DFT results

| crystal | space group | system | lab value | method | result |
|---|---|---|---|---|---|
| KLiSO4 | P63 | N substituting for O (2-fold site), 1 in 24 | - | r2SCAN | unit cell dimension a 5.113 Å; unit-cell edge length c 8.764 Å; avg. dopant–NN distance 1.541 Å; relative change in mean atomic volume 0.738 % |
| ordered Cd₀.₂₅Zn₀.₇₅O | #4 | - | - | r2SCAN | unit cell dimension a 5.730 Å; lattice parameter b 5.524 Å; unit-cell edge length c 6.719 Å |
| Y₆In₂C | #225 | - | - | r2SCAN | unit cell dimension a 9.810 Å |
| InAuZrTe₃ | #63 | - | - | r2SCAN | unit cell dimension a 4.125 Å; lattice parameter b 15.28 Å; unit-cell edge length c 10.94 Å; calculated density 7.575 g cm⁻³; ⟨dNN⟩ 2.878 Å; shortest interatomic distance 2.719 Å |
| Ca₃PtZn₃ | #2 | - | - | r2SCAN | unit cell dimension a 4.233 Å; lattice parameter b 5.776 Å; unit-cell edge length c 14.64 Å |
| TiSSe | - | Cl substituting for S in a sheet, 1 in 12 | - | PBEsol | unit cell dimension a 3.413 Å; vertical distance between the top and bottom atoms 3.023 Å; avg. dopant–NN distance (3 neighbors) 2.526 Å; ΔA_atom/A_atom -0.117 % |
| ScRu2Bi | - | (110) film, about 9 Å thick | - | PBEsol | unit cell dimension a 4.544 Å; lattice parameter b 6.427 Å; ⟨dNN⟩ 2.689 Å; vertical distance between the top and bottom atoms 7.204 Å |
| NiAs-type magnesium telluride | #194 | vanadium replacing Mg, 1 out of 36 | - | HSE06 | unit cell dimension a 4.197 Å; unit-cell edge length c 6.823 Å; avg. dopant–NN distance (6 neighbors) 2.918 Å; relative change in mean atomic volume -0.299 % |
| diamond cubic silicon | #227 | substitutional Mo dopant, 1 out of 54 | - | r2SCAN | unit cell dimension a 5.456 Å; avg. dopant–NN distance (4 neighbors) 2.447 Å; relative change in mean atomic volume 0.589 % |
| L12 CrNi₃ | #221 | Mo replacing Cr, 1 out of 8 | - | r2SCAN | unit cell dimension a 3.538 Å; avg. dopant–NN distance (12 neighbors) 2.500 Å; relative change in mean atomic volume 0.968 % |
| RbNa₂AcI₆ | #146 | Ba replacing Ac, 1 out of 4 | - | r2SCAN | unit cell dimension a 8.323 Å; unit-cell edge length c 22.92 Å; avg. dopant–NN distance (6 neighbors) 3.467 Å; relative change in mean atomic volume 0.058 % |
| CrPt₄Cu₃ | #12 | Au replacing Cu (next to 4 Cr and 8 Pt), 1 out of 12 | - | PBEsol | unit cell dimension a 5.470 Å; lattice parameter b 5.470 Å; unit-cell edge length c 7.748 Å; avg. dopant–NN distance (12 neighbors) 2.723 Å; relative change in mean atomic volume 1.382 % |
| Ga₃AlB₄N₈ | #156 | Si replacing B (site 2 of 4), doped with 8.33% silicon | - | r2SCAN | unit cell dimension a 2.891 Å; unit-cell edge length c 19.17 Å; avg. dopant–NN distance 1.706 Å; relative change in mean atomic volume 2.023 % |
| Ga₂Al₄AsSb₅ | #25 | Pb replacing Ga, 1 out of 8 | - | r2SCAN | unit cell dimension a 4.321 Å; lattice parameter b 13.01 Å; unit-cell edge length c 6.103 Å; avg. dopant–NN distance (4 neighbors) 2.898 Å; relative change in mean atomic volume 1.653 % |
| Bi₅SbS₄Te₅ | #8 | Ge replacing Bi (site 2 of 5), doped with 20% germanium | - | r2SCAN+D3(BJ) | unit cell dimension a 19.68 Å; lattice parameter b 4.161 Å; unit-cell edge length c 14.09 Å; avg. dopant–NN distance (6 neighbors) 2.922 Å; relative change in mean atomic volume -4.602 % |
| CrPt₇ | #225 | - | - | PBEsol | unit cell dimension a 7.794 Å |
| SnZnSe2 | Pmmn | - | - | r2SCAN | unit cell dimension a 4.207 Å; lattice parameter b 4.207 Å; unit-cell edge length c 12.32 Å |
| Mg2Zn6S5Se3 | P3m1 | Hg substituting for Zn (site 3 of 6), 1 in 18 | - | r2SCAN | unit cell dimension a 3.944 Å; unit-cell edge length c 25.85 Å; avg. dopant–NN distance (4 neighbors) 2.583 Å; relative change in mean atomic volume 1.151 % |
| Fe₂CoGe | #216 | Ni replacing Fe (next to 4 Co and 4 Fe), 1 out of 16 | - | r2SCAN | unit cell dimension a 5.687 Å; avg. dopant–NN distance (8 neighbors) 2.448 Å; relative change in mean atomic volume -0.096 % |
| CaRuO₄ | #141 | - | - | r2SCAN | unit cell dimension a 7.363 Å; unit-cell edge length c 6.513 Å |
| LaB₂ | #191 | - | - | PBEsol | unit cell dimension a 3.286 Å; unit-cell edge length c 4.275 Å; calculated density 6.668 g cm⁻³; ⟨dNN⟩ 2.217 Å; avg. distance from La to its 12 NNs 2.858 Å |
| Y₃InO₆ | #148 | - | - | r2SCAN | unit cell dimension a 9.520 Å; unit-cell edge length c 11.06 Å |
| Sn₂Ge₃C | #156 | - | - | r2SCAN | unit cell dimension a 3.967 Å; unit-cell edge length c 9.890 Å |
| MgZnSi₂P₄ | #82 | Se replacing P, 1 out of 16 | - | r2SCAN | unit cell dimension a 5.549 Å; unit-cell edge length c 10.42 Å; avg. dopant–NN distance (4 neighbors) 2.525 Å; relative change in mean atomic volume 0.728 % |
| Hf2ZrS4Se2 | P3m1 | - | - | r2SCAN+D3(BJ) | unit cell dimension a 3.682 Å; unit-cell edge length c 17.95 Å |
| TiTaC | #156 | - | - | r2SCAN | unit cell dimension a 3.078 Å; unit-cell edge length c 4.916 Å |
| ruthenium dioxide | #136 | - | a = 4.491, c = 3.106 Å (tetragonal, 298 K), density 6.97 g/cm³ (tetragonal, relative density) | r2SCAN | unit cell dimension a 4.480 Å; unit-cell edge length c 3.107 Å; calculated density 7.088 g cm⁻³; ⟨dNN⟩ 1.934 Å; shortest interatomic distance 1.934 Å |
| KTaN2 | I-42d | - | - | r2SCAN | unit cell dimension a 5.833 Å; unit-cell edge length c 8.628 Å |
| In₂Ga₄P₅As | #156 | Pb replacing Ga (site 2 of 4), 1 out of 16 | - | r2SCAN | unit cell dimension a 4.017 Å; unit-cell edge length c 19.69 Å; avg. dopant–NN distance (4 neighbors) 2.681 Å; relative change in mean atomic volume 2.067 % |
| PdNiCuIn₂ | #156 | - | - | r2SCAN | unit cell dimension a 4.312 Å; unit-cell edge length c 10.61 Å |
| SrAgP | P63/mmc | As substituting for P, 1 in 8 | - | r2SCAN | unit cell dimension a 4.424 Å; unit-cell edge length c 8.326 Å; avg. dopant–NN distance (3 neighbors) 2.625 Å; relative change in mean atomic volume 0.880 % |
| InAlSe₃ | #9 | Ti replacing In, 1 out of 6 | - | r2SCAN+D3(BJ) | unit cell dimension a 3.917 Å; lattice parameter b 20.16 Å; unit-cell edge length c 6.396 Å; avg. dopant–NN distance (6 neighbors) 2.637 Å; relative change in mean atomic volume -1.387 % |